When delta′-Ti2N is calculated with DFT (PBE), the mass per unit volume is 4.78 g/cm³, the energy relative to the most stable decomposition products is 15 meV per atom, the cohesive energy per atom is 6.59 eV per atom and the DOS at the Fermi level is 0.42 per eV per atom. In experiments on Ti2N (P42/mnm), the density is 4.91 g/cm³ (X-ray density).